DFT results

Formula; Space group; System; Functional; Result
nickel disilicide; Fm-3m, no. 225; -3% uniaxial deformation along [110]; DFT (LDA); "density of electronic states g(E) within roughly 0.2 eV on either side of the Fermi level 0.296 states/eV per atom; Fermi velocity averaged over the Fermi surface 6.443 10⁵ m/s"
Bi1 Nb1 Se4; P-6m2, no. 187; -; TPSS; density of electronic states g(E) within roughly 0.2 eV on either side of the Fermi level 0.835 states/eV per atom
Au3 In1 Sb1; P2/m, no. 10; +3% strain along [001], no Poisson relaxation; vdW-DF-cx; density of electronic states g(E) within roughly 0.2 eV on either side of the Fermi level 0.366 states/eV per atom
As2 Ge1 Sn1; I-42d, no. 122; -; DFT-PBEsol; density of electronic states g(E) within roughly 0.2 eV on either side of the Fermi level 0.304 states/eV per atom